| formula | symmetry | case | functional | remark | result |
|---|---|---|---|---|---|
| HfZrO4 | Pc | Mg on Hf's site next to interstitial H, net spin 1 μB at charge 0 and 0 μB at charge -1, in a metastable form at charge 0 | DD-r2SCAN | one charge is never the lowest (negative U); the host also self-traps holes; such values missed their lab check | vertical photoionization energy (hole release from charge 0) 2.90 eV |
| 3C-SiC | F-43m | Ni on Si's site, charge -1, 3 unpaired electrons | HSE06 (partly with r2SCAN force constants) + T-matrix | not checked against measurements; the defect's scattering is probably a little low; a charged defect's resonance can depend on the cell's size; leaves out scattering by the defect's spin or reorientation; from a small supercell, whose images affect the defect strongly | lowest resonant phonon-scattering frequency (sharp or broad, from the scattering phase shifts) 6.3 THz |
| rutile GeO2 | P42/mnm | Cd on Ge's site, charge 0, spin 1, about D2h symmetry, nucleus: Ge with 6 O at 1.84 to 1.91 Å, 3.48 Å from the atom with the most spin, mean of 4 alike | HSE | the isotropic part lacks core polarization | principal ⁷³Ge hyperfine value (smallest in size) 2.98 MHz; principal ⁷³Ge hyperfine value (middle in size) 3.42 MHz; principal ⁷³Ge hyperfine value (largest in size) 3.48 MHz |
| reaction Al(N(CH3)2)(iPr-amd)* → Al(iPr-amd)* + N(CH3)2* on Al/Cu-terminated η2-CuAl(001) (axes b < c < a) | - | iPr-amd: N,N'-diisopropylacetamidinate | harmonic transition-state theory on r2SCAN+rVV10//rev-vdW-DF2 | the same calculation in rev-vdW-DF2 missed its lab check on barriers | log10 of the forward rate constant in s⁻¹ (200 °C) 0.7; log10 of the forward rate constant in s⁻¹ (300 °C) 3.1; log10 of the forward rate constant in s⁻¹ (400 °C) 4.7; log10 of the backward rate constant in s⁻¹ (300 °C, per site at unit coverages) 9.3 |
| β-Ga2O3 | - | Ca_Ga-Li_i complex, minimum-energy configuration at every charge state | HSE | the supercell may bias an open shell's anisotropy; not checked against measurements | change in formation energy at a hydrostatic volume change of -1.5% (charge +1, Fermi level at the valence band top) 322 meV; change in formation energy at a hydrostatic volume change of +1.5% (charge +1, Fermi level at the valence band top) -323 meV; change in formation energy at -2% biaxial strain in the (001) plane (charge +1, Fermi level at the valence band top) 783 meV; change in formation energy at +2% biaxial strain in the (001) plane (charge +1, Fermi level at the valence band top) -682 meV; change in formation energy at -1% strain under uniaxial stress along [100] (charge +1, Fermi level at the valence band top) 157 meV; change in formation energy at +1% strain under uniaxial stress along [100] (charge +1, Fermi level at the valence band top) -156 meV |
| interstitial carbon close to the interface of SiO2 with the (11-20) face of 4H-SiC | - | in SiO2 (amorphous), d = 2.5 Å from interface 2, bonded neighbours 2 O + 1 Si and 2 O + 1 Si in charge states +2 and -2, respectively | r²SCAN | one site in one model; includes a wider rearrangement of the stack; the defect moves or rebonds away from this site; the same calculation in HSE06 missed its lab check | transition level above valence band of 4H-SiC (+1/0) 0.62 eV |
| baddeleyite (ZrO2) | - | Nb_Zr-Si_Zr complex, minimum-energy configuration at every charge state | HSE | the supercell may bias an open shell's anisotropy; not checked against measurements | change in formation energy at a hydrostatic volume change of -1.5% (charge -1, Fermi level at the valence band top) 28 meV; change in formation energy at a hydrostatic volume change of +1.5% (charge -1, Fermi level at the valence band top) -13 meV; change in formation energy at -2% biaxial strain in the (001) plane (charge -1, Fermi level at the valence band top) -162 meV; change in formation energy at +2% biaxial strain in the (001) plane (charge -1, Fermi level at the valence band top) 5 meV; change in formation energy at -1% strain under uniaxial stress along [100] (charge -1, Fermi level at the valence band top) 65 meV; change in formation energy at +1% strain under uniaxial stress along [100] (charge -1, Fermi level at the valence band top) -69 meV |
| rocksalt-structured GaN with 25% of its cation sites taken by Mg and 25% by Sn | - | zero pressure, one Ga24Mg12Sn12N48 SQS | GGA-PBEsol | not checked against measurements | lattice constant a 4.361 Å |
| wurtzite ZnO(10-10) fluorinated to 11.9 F/nm² | - | surface Zn atom (bonded to O and F, and to C of the adsorbate; 0.1 Å below the adsorbate-free surface's top heavy atom) beside reacted InMe3 (split into C2H6In (on F and O) and CH3 (on Zn)), adsorbed at a surface density of 0.75 × 10¹⁴ per cm² | PBEsol ΔSCF on r2SCAN+rVV10 geometries | its lab check passed, but had no case like this; the surface is metastable, as it has a lower form; its calibration, in a metal, may not carry over; other products may be lower | core-level Zn 2p3/2 binding energy (from the vacuum level of the adsorbate-free surface, calibrated to one measured line) 1028.35 eV |
| the gas-phase ligand exchange NiHCl + AlH3 → NiH2 + AlH2Cl | - | - | r2SCAN-D4//ωB97X-D3(BJ) | not checked against measurements; a ground state's spin is unsure | reaction enthalpy at 298 K -18.5 kJ/mol |
| orthorhombic Ni2Si | Pnma, orthorhombic | unsupported 1.23-nm-thick nanosheet with (100) faces, made, atomic layers: 30, termination: Ni on both faces, as-cut spacing to next Ni layer: 0.63 Å, temperature: 300 K, transport direction: [001] | PBEsol on rescaled r2SCAN geometries | not checked against measurements | ballistic conductance per width (Fermi level shifted by -0.2 eV) 5.81 G₀/nm; ballistic conductance per width (Fermi level shifted by -0.1 eV) 5.93 G₀/nm; ballistic conductance per width (Fermi level shifted by +0.1 eV) 4.42 G₀/nm; ballistic conductance per width (Fermi level shifted by +0.2 eV) 4.88 G₀/nm |
| Mn_i in a-SiCN:H ([H] = 39 at.%) | - | q = +2, ensemble mean over amorphous models, lowest-energy site in each | r²SCAN | this method missed its lab check; the glass is a bond-switching model | distance from Mn to its nearest atom 2.01 Å |
| zircon-type ZrSiO4 | - | V_Zr, μ_tot(q = -2) = 0 μB, μ_tot(q = -3) = 1 μB | HSE | one charge is never the lowest (negative U) | mass-weighted displacement ΔQ between the charge states (-2/-3) 6.01 amu^½ Å; largest displacement of an atom between the charge states (-2/-3) 0.85 Å |
| substitutional Zn on an Hf site near the amorphous HfO2/amorphous In3GaZn2O8 interface | - | distance to interface 2 = 0.9 Å, in a-HfO2, O coordination number 8 | r²SCAN | one site in one model; the glass itself may hold the carrier; includes a wider rearrangement of the stack; involves a charge at which the stack's own anions bond to each other; the same calculation in HSE06 missed its lab check | transition level above valence band of amorphous In3GaZn2O8 (0/-2) 0.75 eV |
| Ir(acac)3 adsorbed on Al-precovered Ir(111) (11.2 Al/nm²) | - | 1.61 nm² cell, acac: acetylacetonate | RPBE//rev-vdW-DF2 | the same calculation in rev-vdW-DF2 missed its lab check on clean surfaces; the surface itself rearranges; the layer rearranges into a higher form than its reference, and a lower one may exist; the search may have missed a lower arrangement of the layer | adsorption energy (negative if bound) 0.47 eV |
| splitting of surface-bound TaI2 into adsorbed TaI and one iodine adatom on the aluminum-terminated (110) face of Al3Ta precovered with 9.3 carbon atoms per square nanometer | - | lateral cell area: 1.4 nm² | harmonic transition-state theory on rev-vdW-DF2 | this method missed its lab check on clean surfaces' barriers; the surface itself rearranges; the layer rearranges into a lower form than its reference; the layer has a lower arrangement that the search missed; counts from the reactant's rearranged layer; the top may be too high, as its layer is in a higher form than the reactant's; the search may have missed a lower arrangement of the layer; may include a further rebuilding of the surface | log10 of the backward rate constant in s⁻¹ (300 °C, per site at unit coverages) 1.7 |
| non-crystalline In–Ga–Zn oxide with [In]:[Ga]:[Zn] = 3:2:1 | - | Ga atom (bonded to 4 O; 3.16 Å from the defect) at interstitial H (charge +1; as a hydroxyl; nearest metals Zn at 2.4 Å, In at 2.6 Å, Zn at 2.8 Å, Ga at 3.2 Å and Ga at 3.4 Å) | HSE06 on r2SCAN geometries | such values missed their lab check; a learned potential made the glass | quadrupole coupling C_Q of ⁷¹Ga 15.5 MHz |
| NH-terminated TiN(111) (1 ML of NH on the sites of the next N layer) | - | intact adsorbed AlMe3, adsorbed at a surface density of 1.08 × 10¹⁴ per cm² | r2SCAN on r2SCAN+rVV10 geometries | an idealized termination | work function with the adsorbate 4.05 eV |
| α-cristobalite SiO2(101) slab with 4.9 single Si–OH groups per square nanometer of surface | - | reaction O-SiI3* + H2O → O-SiI2(OH)* + HI (co-reactant's ligand exchange; following O-H* + SiI4 → O-SiI3* + HI; the grafted Si is bonded to one O of the surface), lateral cell size 1.63 nm² | transition-state theory on HSE06-D3(BJ)//r2SCAN+rVV10 with a ωB97M-V cluster correction | r2SCAN+rVV10 missed its lab check on barriers | log10 of the rate of crossing the barrier in s⁻¹ (from the gas at 1 Torr, per free site, 100 °C) -1.8; log10 of the rate of crossing the barrier in s⁻¹ (from the gas at 1 Torr, per free site, 200 °C) -1.3; log10 of the rate of crossing the barrier in s⁻¹ (from the gas at 1 Torr, per free site, 300 °C) -1.0; log10 of the rate of crossing the barrier in s⁻¹ (from the gas at 1 Torr, per free site, 400 °C) -0.7; log10 of the rate constant of crossing the barrier in s⁻¹ (from the adsorbed state, 100 °C) 0.2; log10 of the rate constant of crossing the barrier in s⁻¹ (from the adsorbed state, 200 °C) 2.5 |
| O3 on clean Nb(110) | - | coverage 0.81 per nm², reacted: split into 3 × O (on Nb), 2 O-O bonds opened | vdW-DF2 | the same calculation in r2SCAN+rVV10 missed its lab check | reactive adsorption energy from the gas (negative if exothermic) -16.30 eV |
| Cl-covered Ge(111) | - | reaction GeCl2(g) + Cl* → GeCl3* (insertion in a surface bond) at a surface Ge atom, lateral cell area of 1.25 nm² | r2SCAN+rVV10 | - | length of the new Ge-Ge bond in the product 2.53 Å; length of the new Ge-Cl bond in the product 2.13 Å |
| HCOOH* → CHOH* + O* on Rh(111) already carrying 3.0 × 10¹⁴ PF3/cm² | - | lateral cell area: 1.01 nm² | r2SCAN+rVV10//rev-vdW-DF2 | the same calculation in rev-vdW-DF2 missed its lab check on clean surfaces' barriers; the barrier may be too high, as the path starts above the reactants' lowest state; any barrier to entering the layer is left out; the slab's lower magnetic state isn't used | energy of the transition state relative to the gas-phase reactant 0.02 eV |
| non-crystalline In–Ga–Zn oxide with [In]:[Ga]:[Zn] = 2:3:1 | - | O atom (bonded to 1 In, 1 Ga and 1 Zn; 3.83 Å from the defect) at an O vacancy (charge 0; the missing O was bonded to 2 In and 1 Ga; nearest metals Ga at 1.5 Å, In at 1.7 Å, In at 2.5 Å, Ga at 2.8 Å and Zn at 3.1 Å) | r²SCAN | such values missed their lab check; a learned potential made the glass | quadrupole coupling C_Q of ¹⁷O -5.36 MHz; field-gradient asymmetry η 0.84 |
| W(110) with one threefold-site O atom per two top-layer W atoms (2×1 periodicity) | - | Mo atom (in C5MoO5; bonded to 5 C, and to O of the surface) of reacted Mo(CO)6 (split into C5MoO5 (on O) and CO (on W)), adsorbed at a surface density of 0.88 × 10¹⁴ per cm² | PBEsol ΔSCF on r2SCAN+rVV10 geometries | its lab check passed, but had no case like this; its calibration, in a metal, may not carry over; other products may be lower; less sure for a transition metal in a compound | core-level Mo 3d5/2 binding energy (from the Fermi level, calibrated to one measured line) 228.04 eV |